Computed values

CdO (cadmium oxide) (Cmc2₁, no. 36), substitutional indium on the cadmium site, under +1% of biaxial strain in the (11-20) plane, 12.5% In by rev-vdW-DF2 => calculated gap between filled and empty levels 0.000 eV